Computed values

r2SCAN+rVV10 gives the LaSn₃(100)/AuBr(001) interface (remark: this method failed a lab check: work of separation) an interfacial work of separation of 1.17 J m-2.
HSE06 + spin-orbit coupling predicts that the GaAs/Ga₀.₅₆₂₅In₀.₄₃₇₅As interface (substrate: AlAs(001)) has a conduction band discontinuity ΔE_c (positive if higher in Ga0.5625In0.4375As) of -0.347 eV, a valence band discontinuity ΔE_v (positive if higher in GaAs) of -0.144 eV, a theoretical energy gap of GaAs of 1.27 eV and a theoretical energy gap of Ga0.5625In0.4375As of 0.781 eV.